DFT results

low-density amorphous InGaZnO4 (4.75 g/cm³), H atom (neighbours Zn at 1.68 Å (which has 3 O), Ga at 1.95 Å (4 O); nearest O at 2.62 and 2.69 Å) at interstitial H (charge 0; as H on metal; nearest metals Zn at 1.7 Å, Ga at 2.0 Å, Zn at 3.3 Å, Zn at 3.7 Å and In at 3.7 Å)
functional: LAK on r2SCAN geometries
remark: a learned potential made the glass; the structure isn't a minimum in HSE06; this form is never the stable one in HSE06
integrated s spin density within the atom's PAW sphere: 0.128 electrons